low quartz (SiO2), C–K complex (C_O–K_i), total spin moment of 1 μB in the +2 charge state and 2 μB in the +1 charge state, with a metastable structure in the +1 charge state by DD-r2SCAN (remark: it has rearranged away from the named sites; one vibration describes it poorly; such values missed their lab check) -> Huang Rhys factor (charge +2, from the geometry of charge +1) 47, effective phonon energy (charge +2, along the +2/+1 configuration coordinate) 46 meV, Huang Rhys factor (charge +1, from the geometry of charge +2) 250, effective phonon energy (charge +1, along the +2/+1 configuration coordinate) 20 meV, emission width at 0 K (electron capture at charge +2) 0.73 eV
monoclinic HfO2 [P21/c], Ba on Hf's site next to Nb on Hf's site, charge -1, atom: Ba with 8 O at 2.36 to 3.36 Å, part of the defect by r2SCAN ΔSCF (remark: such values missed their lab check, which had only other elements) -> core-level Ba 3d binding-energy shift (relative to Ba on Hf's site at charge -2) 0.33 eV, initial-state part of the Ba 3d shift (relative to Ba on Hf's site at charge -2) 0.33 eV, final-state (screening) part of the Ba 3d shift (relative to Ba on Hf's site at charge -2) 0.00 eV
Ge-Ge bond cleavage in Ge(GeH3)(OH)2-GeH3 (a cluster model of germanium) by OH⁻ in aqueous solution, plus 6 explicit H2O, etchant conc. 1 M, proceeding associatively by ωB97M-V/SMD//B3LYP-D4 (remark: this method missed its lab check; ωB97M-V's barriers for Ge and SiGe are far above those from measured etch rates) -> Gibbs energy barrier at 25 °C (largest rise from the reactants or any minimum reached first) 65.7 kJ/mol, log10 of the Eyring rate per bond in s⁻¹ (25 °C, 1 mol/L of etchant) 1.3, log10 of the second-order Eyring rate constant per bond in L mol⁻¹ s⁻¹ (25 °C, dilute limit) 1.3
ZnSe, Sr-for-Zn substitution (Sr_Zn) by r2SCAN (remark: this charge state isn't settled) -> distance from the Sr atom to its nearest neighbour, Se (charge +1) 2.83 Å, displacement of the Sr atom from the lattice site (charge +1) 0.91 Å
wurtzite GaN [P63mc], Li on Ga's site next to interstitial F, net spin 1 μB at charge -2 and 0 μB at charge -3 by HSE06 (remark: the pair isn't bound at some charges; such barriers missed their lab check, and real ones can be far lower) -> classical capture barrier from the configuration-coordinate curves (electron capture at charge -2) 0.01 eV, Marcus capture barrier (electron capture at charge -2) 0.01 eV, Marcus capture barrier (hole capture at charge -3) 0.44 eV
(1-102)-oriented α-Al2O3 with a hydroxylated surface (4.1 terminal and 4.1 bridging OH sites/nm²), band of the O-H stretch of OH bonded to three Al (one mode per cell) at the reacting site after the step O-H* + HfCl4 → O-HfCl3* + HCl, in-plane cell area of 1.2 nm² by PBEsol (remark: not checked against measurements; the product may have lower forms; rough, from few k-points) -> infrared intensity (per cell, summed over both in-plane directions) 79 km/mol
SiH2(NEt2)2 adsorbed on bare bixbyite In2O3(111), coverage 0.56 per nm², reacted: split into SiC8H21N2 (on O) and H (on O), 1 Si-H bond opened by r2SCAN+rVV10 (remark: not checked against measurements; electrons probably enter the slab's conduction band, so it's sensitive to the cell and method; other products may be lower) -> reactive adsorption energy from the gas (negative if exothermic) -2.67 eV
reaction MoH2Cp2* → MoHCp2* + H* on Mo(111) by rev-vdW-DF2 (remark: it probably has a faster way to split) -> magnitude of the transition state's imaginary frequency (rigid slab) 204 cm-1, net Bader charge on the adsorbate in the transition state -1.83 e, zero-point correction to the forward barrier -0.03 eV
1st TS for Zr-O cleavage with HF2⁻(aq) as the etching species and the Zr(OH)F2-OZr(OH)3 cluster standing in for ZrO2, 3 further explicit waters, etchant at 1 mol/L, a path on which the metal first binds the new group; at this point: Zr-F forms and H transfer by B3LYP-D4/C-PCM -> Zr-O distance (bond to the leaving group) 2.167 Å, magnitude of the imaginary frequency 68 cm-1, Zr-F distance (forming bond) 3.171 Å, angle between the forming bond and the bond to the leaving group 69 degrees
additional gold atom in the amorphous Ru72B28 matrix, relaxed from the largest voids, site-averaged by PBEsol on r2SCAN geometries (remark: not checked against measurements; a learned potential made the glass; some hops end in hardly any well) -> solution energy at the easiest hop's saddle (against bulk Au) 4.34 eV
Al0.75Sc0.25N in the flat-layer P6_3/mmc-type hexagonal structure (planarity imposed), with Mg on 4.17% and Si on 4.17% of cation sites, zero stress, one Al32Sc12Si2Mg2N48 special quasirandom structure (SQS) by LDA (remark: not checked against measurements) -> energy relative to the wurtzite phase 69.4 meV per formula unit
zinc-blende InP [F-43m], Mg on In's site next to O on P's site, charge 0, C3v symmetry, local vibrational mode: the 2nd highest of 4, 2-fold degenerate, in a phonon gap by PBEsol at r2SCAN's lattice (remark: its lab check passed, but had no case like this) -> harmonic wavenumber (64-site cell, one k-point) 253 cm-1
short-circuited W(110)/ZrO2(001)/W(110) capacitor with a polar Pca2_1 film, 8 cation planes thick, bcc W strained to fit the film, abrupt single-domain model, polarization counted from cubic fluorite, with 1/2 O added and 1/2 H added for each outermost cation at its top interface, polarized toward the top interface by r2SCAN+rVV10 (remark: not checked against measurements) -> out-of-plane electric field in the film (negative if it opposes the polarization) -1.3 MV/cm
CH3CH(CH2)CH3 transfer from adsorbed Al(CH3CH(CH2)CH3)2Cl to the Al-terminated NiAl(100) surface to leave adsorbed Al(CH3CH(CH2)CH3)Cl by optB88-vdW//rev-vdW-DF2 (remark: the same calculation in rev-vdW-DF2 missed its lab check) -> activation barrier from the adsorbed reactant 0.44 eV, energy of the transition state relative to the gas-phase reactant -1.97 eV
H diffusion along the coincidence interface of Ru(0001) with O-terminated α-quartz SiO2(0001), 13:4 supercell match, relative rotation 13.9°, with the strain (-0.9% and -0.9%) applied to SiO2 by PBEsol (remark: the same calculation in r2SCAN missed its lab check; an idealized interface; metastable, as the host can rebuild around the defect; some host atoms leave their sites in the lowest form; includes a shift of the silica, which depends on the coverage) -> segregation energy from its most stable site in bulk Ru (negative if bound) -1.22 eV
reaction Hf(N(CH3)2)3(NH3)* → Hf(N(CH3)2)3(NH2)* + H* on Hf/N-terminated HfN(100) by harmonic transition-state theory on optB88-vdW//rev-vdW-DF2 (remark: the same calculation in rev-vdW-DF2 missed its lab check on barriers; the barrier may be too low, as DFT didn't follow the whole path) -> log10 of the forward rate constant in s⁻¹ (200 °C) 9.9, log10 of the forward rate constant in s⁻¹ (300 °C) 10.3, log10 of the forward rate constant in s⁻¹ (400 °C) 10.5, log10 of the backward rate constant in s⁻¹ (300 °C, per site at unit coverages) -7.9
amorphous In-Zn oxide (In:Zn = 2:1), O atom (bonded to 4 In at 2.12 to 2.34 Å), defect-free, quenched sample 6 by r2SCAN (remark: such values missed their lab check; a learned potential made the glass) -> quadrupole coupling C_Q of ¹⁷O -2.15 MHz, field-gradient asymmetry η 0.68
MoOCl4(ads) on Si-terminated t-MoSi2(112) (I precoverage = 5.6 nm⁻²), in-plane cell area 1.24 nm² by optB88-vdW//rev-vdW-DF2 (remark: the same calculation in rev-vdW-DF2 missed its lab check on clean surfaces; the surface itself rearranges; the layer rearranges into a higher form than its reference, and a lower one may exist; the search may have missed a lower arrangement of the layer) -> adsorption energy (negative if bound) -1.52 eV
HI on MeCp-covered Ir(111) (MeCp coverage 1.9 nm⁻²), in-plane cell area 1.61 nm² by r2SCAN+rVV10//rev-vdW-DF2 (remark: the same calculation in rev-vdW-DF2 missed its lab check on clean surfaces) -> adsorption energy (negative if bound) -0.62 eV
amorphous In3GaZn2O8 capped with amorphous Al2O3, O atom (bonded to 1 H at 0.97 Å and 2 In at 2.10 to 2.15 Å; bonded to the added H; 1.1 Å into the amorphous In3GaZn2O8 from the interface) at an O vacancy with added 2 H (charge +4; 2.3 Å into the amorphous In3GaZn2O8 from the interface) in a stack by HSE06 ΔSCF (remark: atoms' shifts narrowly missed their lab check; one small model of the interface; includes a wider rearrangement of the stack; an unsure alignment; the passivant doesn't stay bonded at the defect; the defect has rebonded away from its first site) -> core-level O 1s binding-energy shift (relative to the mean line inside the amorphous In3GaZn2O8 without the defect) 2.51 eV
clean m-ZrO2(-111), surface Zr atom (bonded to 6 O, and to S of the adsorbate; 1.3 Å below the adsorbate-free surface's top heavy atom) beside reacted MeSH (split into CH3S (on Zr) and H (on O)), adsorbed at an areal density of 0.75/nm² by HSE06 ΔSCF on r2SCAN+rVV10 geometries (remark: its lab check passed, but had no case like this; its calibration, in a metal, may not carry over; other products may be lower; less sure for a transition metal in a compound) -> core-level Zr 3d5/2 binding energy (from the vacuum level of the adsorbate-free surface, calibrated to one measured line) 186.56 eV
(10-14) FeCl2, reaction Fe* + 2 Cl* + 2 NH3(g) → Fe vacancy + FeCl2(NH3)2(g) at a top Fe atom (originally bonded to 5 Cl), surface area of 1.50 nm² per cell by HSE06-D3(BJ)//r2SCAN+rVV10 (remark: not checked against measurements; includes a rearrangement of the surface; the vacancy's form may be peculiar to r2SCAN+rVV10) -> overall reaction energy per atom removed 1.46 eV
amorphous oxide with a metal composition of In:Ga:Zn = 2:3:1, In atom (neighbours O at 2.13, 2.14, 2.15, 2.19, 2.25 and 2.41 Å; nearest metal Ga at 3.15 Å; 2.79 Å from the defect) at interstitial H (charge +1; as a hydroxyl; nearest metals Ga at 2.5 Å, In at 2.6 Å, Zn at 2.7 Å, In at 2.8 Å and Ga at 2.8 Å) by HSE06 on r2SCAN geometries (remark: such values missed their lab check, which had only other elements; a learned potential made the glass) -> quadrupole coupling C_Q of ¹¹⁵In -127 MHz, field-gradient asymmetry η 0.81
TaF5 adsorbed on TiN(111), with a full layer of NH in the places of the next N, coverage 1.08 per nm², intact by vdW-DF2 (remark: an idealized termination) -> shortest bond from adsorbate Ta to surface N 2.26 Å
AlN(0001) with 3/4 ML NH2 and 1/4 ML NH3 on the Al top layer, one impact of a neutral 50 eV Ar atom, impact along the surface normal, b = 0.88 Å relative to H 0.5 Å above the top and b = 0.77 Å relative to H 0.3 Å above the top, slab at 0 K, depths from the host's highest atom, sign negative above it by r2SCAN molecular dynamics (remark: one trajectory, not a mean) -> distance from the projectile to its nearest atom (at 27.8 fs) 1.56 Å, distance from the projectile to its nearest atom (at 38 fs) 2.22 Å, distance from the projectile to its nearest atom (at 64.9 fs) 2.07 Å, distance from the projectile to its nearest atom (at 136.7 fs) 2.06 Å, distance from the projectile to its nearest atom (at 182.7 fs) 2.56 Å, distance from the projectile to its nearest atom (at 210.2 fs) 3.26 Å
a-InZnO (In:Zn = 1:3), O atom (bonded to 2 In and 2 Zn; 2.80 Å from the defect) at an O vacancy with one H 3.5 Å away (charge -1; as H on metal; the missing O was bonded to 1 In and 3 Zn; the metals nearest to the vacant site are Zn at 1.5 Å, Zn at 2.0 Å, Zn at 2.1 Å, In at 2.1 Å and In at 3.5 Å) by r2SCAN (remark: not checked against measurements; a learned potential made the glass; it may ionize in a larger cell; metals trap two of the electrons, and in HSE06 such forms are almost never as stable as charge +1; without the cell's charged background, about 0.2 eV higher per unit of positive charge; with the core hole its sign may differ) -> initial-state O 1s binding-energy shift (relative to its element's mean in the defect-free film) -0.37 eV, initial-state O 1s binding-energy shift (relative to the same atom without the defect) 0.24 eV
Ti on Mo's site in free-standing monolayer MoS2 (2H) under 4% biaxial tension by HSE06 (remark: may be a broken-symmetry spin state; such sites, shapes and spins missed their lab check) -> net spin moment (charge 0) 0.0 μB
polar Pca2₁ Hf0.5Zr0.5O2 with cation-site fractions of 12.5% Sc and 6.25% Mo, stress-free, single Hf13Zr13Sc4Mo2O64 special quasirandom structure, collective polarization reversal through the nonpolar tetragonal intermediate by PBEsol (remark: the same calculation in r2SCAN+rVV10 missed its lab check; real films switch at far lower fields) -> intrinsic coercive field from the path's steepest slope (forward) 10.8 MV/cm, intrinsic coercive field from the path's steepest slope (backward) 8.6 MV/cm
amorphous In-Ga oxide (In:Ga = 1:1), O atom (bonded to 2 In and 1 Ga; 3.92 Å from the defect) at interstitial H (charge +1; as a hydroxyl; nearest metals Ga at 2.3 Å, Ga at 2.4 Å, Ga at 2.7 Å, Ga at 2.8 Å and In at 2.9 Å) by r2SCAN (remark: not checked against measurements; a learned potential made the glass; without the cell's charged background, about 0.2 eV higher per unit of positive charge; with the core hole its sign may differ) -> initial-state O 1s binding-energy shift (relative to its element's mean in the defect-free film) 0.31 eV, initial-state O 1s binding-energy shift (relative to the same atom without the defect) 0.10 eV
polar orthorhombic (Pca21) ZrO2 with Al on 6.25% of the cation sites and H on 3.12% of the anion sites, unstressed, one Zr30Al2O62H2 SQS, uniform polarization inversion, SA-type oxygen displacement across the cation planes, Pbcm structure on the path by r2SCAN (remark: the same calculation in r2SCAN+rVV10 missed its lab check; real films switch at far lower fields) -> intrinsic coercive field from the path's steepest slope (forward) 14.9 MV/cm, intrinsic coercive field from the path's steepest slope (backward) 15.5 MV/cm
rutile GeO2 [P42/mnm], As on Ge's site next to Si on Ge's site, charge 0, spin 1/2, about C2v symmetry, nucleus: Si with 6 O at 1.78 to 1.86 Å, part of the defect, 2.86 Å from the atom with the most spin by r2SCAN on HSE06 geometries (remark: this charge is never the stable one; the isotropic part lacks core polarization) -> isotropic ²⁹Si hyperfine coupling a -22.4 MHz, axial ²⁹Si hyperfine coupling b (A∥ = a + 2b) 0.25 MHz
initial complex of MoI4 with SiH(CH3)3 on the gas-phase ligand-exchange pathway to MoHI3 + SiI(CH3)3, spin triplet by PW6B95-D3(BJ)//ωB97X-D3(BJ) (remark: not checked against measurements) -> enthalpy at 298 K relative to the separated reactants -42.9 kJ/mol